Calculated properties

Q: What does DFT (r2SCAN) give for CaPdPtSi2 in I-4m2?
A: The worst-axis resistivity scaling figure of merit ρ_0 × λ is 13.2 ×10⁻¹⁶ Ω m².

Q: What does DFT (r2SCAN) give for orthorhombic La4AgAu3 in Pmm2, No. 25?
A: The worst-axis resistivity scaling figure of merit ρ_0 × λ is 21.9 ×10⁻¹⁶ Ω m².

Task: estimate the DFT (r2SCAN) result for orthorhombic LaNi2Al3 in Cmcm, No. 63.
Answer: worst-axis resistivity scaling figure of merit ρ_0 × λ 25.0 ×10⁻¹⁶ Ω m²

Task: estimate the DFT (r2SCAN) result for Pd2OF3 in Pm.
Answer: worst-axis resistivity scaling figure of merit ρ_0 × λ 216 ×10⁻¹⁶ Ω m²

Task: estimate the DFT (r2SCAN) result for orthorhombic Ca5LaPt6 in Cmmm, No. 65.
Answer: worst-axis resistivity scaling figure of merit ρ_0 × λ 28.1 ×10⁻¹⁶ Ω m²

Task: estimate the DFT (r2SCAN) result for MnAlGe in Amm2.
Answer: worst-axis resistivity scaling figure of merit ρ_0 × λ 33.2 ×10⁻¹⁶ Ω m²

Task: estimate the DFT (r2SCAN) result for hexagonal Ti6PtSe2 in P-62m, No. 189.
Answer: worst-axis resistivity scaling figure of merit ρ_0 × λ 54.7 ×10⁻¹⁶ Ω m²

Task: estimate the DFT (r2SCAN) result for HfRh2Sn2 in Pmmn.
Answer: worst-axis resistivity scaling figure of merit ρ_0 × λ 94.4 ×10⁻¹⁶ Ω m²

Task: estimate the DFT (r2SCAN) result for tetragonal LaIr2SnAs in P4/nmm, No. 129.
Answer: worst-axis resistivity scaling figure of merit ρ_0 × λ 45.2 ×10⁻¹⁶ Ω m²

Task: estimate the DFT (r2SCAN) result for ScZr2NiIr2Al3 in Amm2.
Answer: worst-axis resistivity scaling figure of merit ρ_0 × λ 31.0 ×10⁻¹⁶ Ω m²

Q: What does DFT (r2SCAN) give for tetragonal YSc12Al3 in P4/mmm, No. 123?
A: The worst-axis resistivity scaling figure of merit ρ_0 × λ is 38.0 ×10⁻¹⁶ Ω m² and the transport spin polarization P_t is 24 %.

Task: estimate the r2SCAN+rVV10 result for monoclinic PdAsSe4 in P2/m, No. 10.
Answer: worst-axis resistivity scaling figure of merit ρ_0 × λ 32.1 ×10⁻¹⁶ Ω m²